Computed values

hydrogenated amorphous silicon carbon nitride (SiCN:H) with 39 at.% H (model composition Si₃₆N₂₂C₂₈H₅₄), reaction Si-H + HBr → Si-Br + H2 of one molecule with one Si-H bond, one 1.5 Å bond chosen for a low-energy saddle point, first coordination shell 1 H + 2 N + 1 C around the attacked Si and 1 Si around the leaving H
functional: r2SCAN+rVV10
remark: this method missed its lab check on reaction energies; the glass is a bond-switching model
free energy of reaction (each gas at 1 bar, with the by-product removed to the gas, 25 °C): -1.04 eV
free energy of reaction (each gas at 1 bar, with the by-product removed to the gas, 400 °C): -0.95 eV
free energy of reaction (each gas at 1 bar, with the by-product removed to the gas, 900 °C): -0.87 eV